DFT results

- In2GaAl2BAs6 in P1, Cm order with 50% unlike pairs: HSE06 (remark: doubtful: it includes the strain energy of another functional's geometry) energy relative to the Cm ordering with 30% unlike pairs -2.382 meV per atom